Simulation summary

monoclinic NbTaP2 [#7]
functional: PET-OMat-S (machine-learned potential)
remark: without LO-TO splitting
highest-frequency Γ mode without LO–TO splitting: 395 1/cm

orthorhombic RbCs2 [#69], neutral Rb vacancy defect (Vac_{Rb}), in the rubidium-rich limit, using a cell of 27 atoms
functional: PET-MAD-S 1.6 (machine-learned potential)
remark: doubtful: it relaxed to a cell whose proportions differ from the given one's by over 8%
E_form: 0.2 eV

orthorhombic MoTi3N2 [#44], (010)-oriented surface, 4.2 Å thin film
functional: PET-OMat-S (machine-learned potential)
surface energy per unit area: 1.8 J m-2

CaNi2Si2 [I4/mmm], (100) surface, 6.0 Å film
functional: DFT-LDA
vacuum work function: 3.9 eV

monoclinic Al6NbTi [#12], neutral Al vacancy defect (Vac_{Al}) (next to 8 Al, 2 Nb and 2 Ti), 24-atom host supercell
functional: DFT (PBEsol)
density of states N(E) averaged over approximately E_F ± 0.4 eV: 0.489 states/eV per atom

hexagonal Bi2Tl [#191], Ag-on-Tl substitution (Ag_{Tl}), substituted fraction x = 1/12
functional: DFT (PBE)
ΔE_sub: 0.5 eV

triclinic SiCO4 [#1]
functional: DFT-LDA
remark: doubtful: it includes the strain energy of another functional's geometry
formation energy per atom: -2.1 eV atom⁻¹

galena (PbS) [#225], Cl-on-S substitution (Cl_{S}), substituted fraction x = 1/16
functional: SevenNet-0 (machine-learned potential)
ΔE_sub: -0.8 eV